With r2SCAN meta-GGA, we obtain for Zr3C (Pnma, #62) a heat of formation of -0.47 eV atom⁻¹.
With r²SCAN+U, we obtain for Pd2ZrO6 (Pca2_1, #29) (spin polarisation off) a heat of formation of -1.61 eV atom⁻¹.
With r²SCAN+rVV10, we obtain for NaYAu2As2 (Pnnm, #58) a heat of formation of -0.76 eV atom⁻¹.
With r²SCAN+rVV10, we obtain for LaVS4 (P-1) a heat of formation of -1.55 eV atom⁻¹.